1. Be4SeS3 (P-43m): r2SCAN+rVV10 bulk modulus 94 GPa